At the PBEsol on r²SCAN geometries level, a Ti_Hf center in cubic HfC (Fm-3m, #225) (rich limits set by the pure elements or spontaneous vacancies, ignoring other compounds) (remark: not checked against measurements) shows a solution energy (Hf-rich, Ti from bulk Ti) of -0.23 eV and a solution energy (C-rich, Ti from bulk Ti) of -1.45 eV. At the DFT-r2SCAN level, a Bi_Hf center in cubic HfN (Fm-3m, #225) (remark: not checked against measurements) shows a solution energy (against bulk Bi and bulk Hf) of 8.04 eV. At the HSE06 on r²SCAN geometries level, interstitial Sn in amorphous SiBCN containing 8% H (charge +4, Fermi level at mid-gap, mean over cells' lowest sites) (remark: not checked against measurements; the glass is a bond-switching model; the guest binds to a flaw of the glass in some cells; the glass settled further in some cells) shows a solution energy (against a free Sn atom) of 1.56 eV. At the optB86b-vdW on r²SCAN geometries level, a Bi_B center in hexagonal TiB2 (P6/mmm, #191) (rich limits set by the pure elements or spontaneous vacancies, ignoring other compounds) (remark: not checked against measurements; may not be converged with the cell's size) shows a solution energy (Ti-rich, Bi from bulk Bi) of 10.31 eV and a solution energy (B-rich, Bi from bulk Bi) of 11.96 eV.